Calculated properties

* chlorine impurity at the CSL Σ5 (210)[001] symmetric tilt boundary in fcc gold, Γ = 1/0.76 atoms/nm²: r²SCAN (remark: not checked against measurements) solute segregation energy at the fracture surface, lowest-energy site of both surfaces, relative to a substitutional site in bulk Au (negative means attraction to the surface) -2.54 eV